Simulation summary

PET-OMAD-S (machine-learned potential) predicts that SeSn3Te2 (space group P-3m1) (ε_[0001] = +0.5%, uniaxial) has a frequency of the lowest Γ-point optical mode (negative values denote imaginary frequencies) of 31.23 cm-1.

DFT-PBEsol predicts that AgAlTe2 (silver aluminium telluride) (space group Amm2) has a frequency of the lowest Γ-point optical mode (negative values denote imaginary frequencies) of 16.72 cm-1, a R(589 nm) of 31.65 %, a RI at 589 nm of 3.421, a k (589 nm) of 0.691, a RI at 193 nm of 1.261 and a k (193 nm) of 2.085.

SG4 predicts that H6IrKLi2 (space group P-3m1) has a frequency of the lowest Γ-point optical mode (negative values denote imaginary frequencies) of -335.9 cm-1, an ε_∞ (isotropic average) of 3.043, a polarization-averaged long-wavelength refractive index of 1.744 and a n_e − n_o of -0.173.

PET-OMat-S (machine-learned potential) gives N6Nb5Ta (space group R3) a frequency of the lowest Γ-point optical mode (negative values denote imaginary frequencies) of -57.01 cm-1.